Simulation summary

* amorphous silicon nitride with excess silicon and 13 at.% incorporated H (SiN:H, simulated as Si₅₂N₅₆H₁₆), reaction Si-Si + NH3 → Si-NH2 + H-Si of one molecule with one Si-Si bond, one 2.43 Å Si–Si bond picked for a low transition state, attacked Si bonded to 3 N and 1 Si, leaving Si bonded to 1 H, 2 N and 1 Si at 106°, 110° and 117° to the bond: r2SCAN+rVV10 (remark: barely checked against measurements; the glass is a bond-switching model; other bonds change too; probably about 0.2 eV too low, to judge by coupled cluster on molecules; the highest of 2 saddles; leaves out any barrier to the bond's final parting; a higher saddle may lie on the way) transition-state energy (relative to the free gas and the empty glass) 1.16 eV, activation barrier (from the molecule's lowest state beside the bond) 1.55 eV
* gas-phase ion-pair formation e⁻ + CoCp(PMe3) → CoCp⁻ + PMe3⁺ + e⁻: r2SCAN-D4//ωB97X-D3(BJ) (remark: not checked against measurements; a structure keeps a stray imaginary mode) thermochemical threshold energy at 0 K 8.82 eV
* cubic Y₂O₃, substitutional Ca on the Y site (CaY), Y sublattice position coordinated by 6 O atoms, mean separation 2.28 Å, total spin magnetization 1 μB (charge state 0), 0 μB (charge state -1): DD-r2SCAN (remark: the same atoms are lower as another defect; such values missed their lab check) effective phonon energy (charge 0, along the 0/-1 configuration coordinate) 31 meV, relaxation energy (charge -1, from the geometry of charge 0) 1.41 eV, Huang Rhys factor (charge -1, from the geometry of charge 0) 35, effective phonon energy (charge -1, along the 0/-1 configuration coordinate) 36 meV, emission width at 0 K (electron capture at charge 0) 0.57 eV
* Al₃InP₄ (space group P4̄3m, #215), substitutional C on the P site (CP), ordered phase of the alloy, optimal growth conditions for incorporation, chemical potentials of 0 eV (C) and -0.76 eV (P) relative to their elemental references: r2SCAN with HSE06 band edges + a hydrogenic model with r2SCAN's band mass (remark: not checked against measurements) formation energy with Fermi level at valence band top (charge 0) 2.65 eV
* single Bi atom on free-standing graphene with a four-atom hole made by removing one C and the three atoms bonded to it, whose 6 rim atoms each carry one H: r2SCAN+rVV10 (remark: this method missed its lab check) binding energy (at its deepest site, against the free atom, positive if bound) 0.36 eV, energy relative to an adatom on the pristine sheet (at its deepest site) -0.18 eV
* α-quartz SiO₂ (space group P3₂21, #154), substitutional Cd on the Si site (CdSi), charge +1, spin 3/2, about C1 symmetry, nucleus: Si with 4 O at 1.59 to 1.67 Å, 4.01 Å from the atom with the most spin: r2SCAN on HSE06 geometries (remark: a lower, rearranged state exists; the isotropic part lacks core polarization) isotropic ²⁹Si hyperfine coupling a 12.8 MHz, axial ²⁹Si hyperfine coupling b (A∥ = a + 2b) -0.33 MHz
* gaseous AsOF3, name: trifluorooxoarsenic: G0W0@ωB97X-D3(BJ)//ωB97X-D3(BJ) (remark: not checked against measurements) binding energy of occupied level 7 (counted from the highest, with levels of like energy grouped) 22.8 eV, binding energy of occupied level 8 (counted from the highest, with levels of like energy grouped) 31.2 eV, binding energy of occupied level 9 (counted from the highest, with levels of like energy grouped) 38.8 eV, binding energy of occupied level 10 (counted from the highest, with levels of like energy grouped) 39.9 eV
* H2O adsorbed on Mo(321) precovered with 1.2 C6H6 per nm², 1.67 nm² cell: optB88-vdW//rev-vdW-DF2 (remark: the same calculation in rev-vdW-DF2 missed its lab check on clean surfaces) adsorption energy (negative if bound) -0.93 eV
* substitutional Na on the Zr site in amorphous Zr₄₁Si₁₁N₄₈, site average: RPBE on r2SCAN geometries (remark: not checked against measurements; a learned potential made the glass; other atoms move most in some hops; some hops don't start from their lowest state; some hops differ from the host atom's; sites were chosen for an easy hop of the host's atom) activation energy of the vacancy hop relative to Zr's own (barrier difference less binding) -1.17 eV
* pristine (100) facet of Cu, ordered monolayer of C6H6O (R-OH → RO* + ½ H2, R = phenyl), coverage 5.26 molecules nm⁻², 2 per surface cell: BEEF-vdW on rev-vdW-DF2 geometries (remark: this kind of calculation missed its lab check; such changes were mostly too negative) change in work function on coating -0.36 eV
* amorphous In-Ga-O with In:Ga = 1:1, O atom (bonded to 2 In and 1 Ga; 3.15 Å from the defect) at interstitial H (charge -1; as a hydroxyl; nearest metals Ga at 2.6 Å, In at 2.6 Å, In at 2.6 Å, Ga at 3.1 Å and In at 3.2 Å): r2SCAN (remark: not checked against measurements; a learned potential made the glass; it may ionize in a larger cell; metals trap two of the electrons, and in HSE06 such forms are almost never as stable as charge +1; includes a lasting rearrangement of the glass; without the cell's charged background, about 0.2 eV higher per unit of positive charge; with the core hole its sign may differ) initial-state O 1s binding-energy shift (relative to its element's mean in the defect-free film) -0.09 eV, initial-state O 1s binding-energy shift (relative to the same atom without the defect) -0.16 eV
* the gas-phase insertion SiH(N(CH3)2)3 + GeH2 → CH3N(CH3)Si(GeH3)(N(CH3)2)N(CH3)CH3: PW6B95-D3(BJ)//ωB97X-D3(BJ) reaction enthalpy at 298 K -168.3 kJ/mol
* the reaction Mo(N(CH3)2)3(NH3)* → Mo(HN(CH3)2)(N(CH3)2)2(NH2)* on Mo/N-terminated β-Mo2N(001): RPBE//rev-vdW-DF2 (remark: this method puts whole depositions too far uphill) reaction energy (each species adsorbed separately) -0.85 eV
* Si₂N₂O on (001)-oriented Si, Si dangling bond (backed by three Si, a centre of the Pb family) with N in place of the Si near the interface, 0.9 Å from interface 1 on the Si side: TASK (remark: one site in one model; one charge is only metastable; a nearby site is lower; a lower state of another sort isn't counted; the same calculation in HSE06 missed its lab check) transition level above valence band of Si (+1/0) -0.52 eV
* α-Al₂O₃ (space group R3̄c, #167), Ta in an interstitial position (Taᵢ), μ_tot(q = +1) = 2 μB, μ_tot(q = 0) = 1 μB: r2SCAN (remark: such values missed their lab check) emission width at 0 K (hole capture at charge 0) 0.61 eV
* bare Co(0001), C atom (in CH2O; bonded to 2 H and O, and to Co of the surface) of the adsorbed product of the step OMe* → H2C=O* + H* (earlier: OMe is adsorbed alone), coverage 1.19 per nm²: PBEsol ΔSCF on r2SCAN+rVV10 geometries (remark: the product may have lower forms) core-level C 1s binding energy (from the Fermi level, calibrated to one measured line) 284.69 eV
* elementary step AlH(CH₃)₂* → AlH(CH₃)* + CH₃* on NiAl(110) (Al/Ni termination) precovered with 3.7 Cp per nm², 1.64 nm² surface supercell: RPBE//rev-vdW-DF2 (remark: the barrier may be far too high, as the path may not begin at the reactant's lowest pose; any barrier to entering the layer is left out) energy of the transition state relative to the gas-phase reactant 0.76 eV
* pristine (0001) facet of Ti, ordered monolayer of the phosphonic acid C18H39O3P (R-PO(OH)2 → RPO3H* + ½ H2, R = octadecyl), coverage 3.85 molecules nm⁻², 2 per surface cell: rev-vdW-DF2 (remark: r2SCAN+rVV10's magnetism here may be an artefact; a packing that reacted further is lower, so the layer may not last; without spin, though the layer may be magnetic) number of gauche bonds in the tails 0 per cell, mean number of bonds to the surface 4 per molecule, mean bond length from the molecule's O to the surface's Ti 2.23 Å
* single Hf adatom on one-layer MoS₂: transition-state theory on PBEsol (remark: the same calculation in r2SCAN+rVV10 missed its lab check on barriers; the adatom is metastable, as it's lower once it enters or rearranges the surface; assumes that the spin changes freely along the path; the prefactor is assumed, and may be tenfold off) rate per path of hopping in the easiest direction (25 °C) 320 s⁻¹, rate per path of hopping in the easiest direction (100 °C) 46000 s⁻¹, rate per path of hopping in the easiest direction (250 °C) 1.5e+07 s⁻¹, rate per path of hopping in the easiest direction (400 °C) 3.9e+08 s⁻¹
* Al₂SbAs (space group P4̄m2, #115), substitutional K on the Al site (KAl), ordered alloy: r2SCAN+rVV10 with HSE06 band edges zero phonon line (hole capture at charge -1) 0.70 eV
* wurtzite GaN, Ca–Li complex (Ca_Ga–Liᵢ), charge +1, spin 1/2, about Cs symmetry, nucleus: Li with 3 N at 1.95 to 2.01 Å, 5 Ga at 2.34 to 2.47 Å and 1 Ca at 2.47 Å, part of the defect, 4.57 Å from the atom with the most spin: DD-PBE0 on HSE06 geometries isotropic ⁷Li hyperfine coupling a -0.53 MHz, axial ⁷Li hyperfine coupling b (A∥ = a + 2b) 0.32 MHz, quadrupole coupling eQVzz/h of ⁷Li -0.16 MHz, net spin on the atom (in its Voronoi cell) -0.001 electrons
* amorphous In-Ga-O with In:Ga = 1:2, O atom (bonded to 3 In and 1 Ga at 2.09 to 2.40 Å), quenched structure 7, no defects: HSE06 on r2SCAN geometries (remark: such values missed their lab check; a learned potential made the glass) quadrupole coupling C_Q of ¹⁷O 3.85 MHz
* gas-phase abstraction Ir(acac)3 + H → Ir(CH3C(O)CHC(CH2)O)(acac)2 + H2, acac: acetylacetonate: PW6B95-D3(BJ)//ωB97X-D3(BJ) (remark: the same calculation in ωB97M-V missed its lab check on activation energies) activation enthalpy at 298 K (from separated reactants, doublet path) 17.9 kJ/mol
* β-Si₃N₄ (space group P6₃/m, #176), substitutional C on the Si site (CSi), μ_tot(q = -3) = 1 μB, μ_tot(q = -4) = 0 μB: HSE06 (remark: one charge is never the lowest (negative U); it has rearranged away from the named sites; the same atoms are lower as another defect; an unsure charge correction; such barriers missed their lab check, and real ones can be far lower) classical capture barrier from the configuration-coordinate curves (electron capture at charge -3) 0.63 eV, Marcus capture barrier (electron capture at charge -3) 0.31 eV, Marcus capture barrier (hole capture at charge -4) 1.47 eV